DFT results

We ran PBE+D3(BJ) on a neutral tellurium vacancy defect (site 4 of 6) in BiSb3Te6 (space group #8) (30-atom cell) and found that its mean outward displacement of first-shell atoms from the defect site is -0.207 angstrom and its largest displacement of a host atom is 0.276 angstrom.
We ran hybrid DFT (HSE06) on the (001) face of ordered Ge0.25Si0.75 (space group #63) (7.8 Å film, hydrogen-capped) and found that its E_vac − E_VBM is 5.12 eV.
We ran DFT-PBE on the (100) surface of ZrO2 (space group P42/nmc) (10.8 Å film) and found that its E_vac − E_CBM is 2.58 eV. When ZrO2 (phase not stated) is measured, the electron affinity is 2.4 eV.
We ran rev-vdW-DF2 on an ultrathin sheet of ordered W0.5Mo0.5Te2 (space group #59) (2 layers) and found that its mean NN distance is 2.731 angstrom, its thickness d from the bottommost to the topmost atom is 10.67 angstrom and its average interlayer distance d is 7.035 angstrom.
When As substituting for C in BaNCSCl (space group P21/m) (25% As) is calculated with DFT-PBEsol, the lattice constant a is 5.987 angstrom, the lattice constant b is 4.613 angstrom, the c is 8.592 angstrom, the mean nearest-neighbor distance d_NN of the dopant site is 1.697 angstrom and the change in cell volume per atom is 2.828 %.
When Nb3AlCN3 (space group Pmm2) is calculated with DFT-PBE, the E_f is -0.82 eV per atom.
We ran PBE+D3(BJ) on a neutral tantalum vacancy defect (site 3 of 3) in ordered Ta0.75Nb0.25S2 (space group #25) (24-atom cell, from the pure elements) and found that its energy of formation is 5.68 eV.
We ran DFT-PBEsol on a (001) surface slab of FeB (about 8 Å thick, with Mn for the outermost Fe) and found that its electronic DOS in a window of about ±0.2 eV centered on the Fermi energy is 0.655 states/eV per atom, its spin polarization P close to the Fermi level is -45.88 % and its largest local spin magnetic moment μ_spin is 2.616 Bohr magnetons.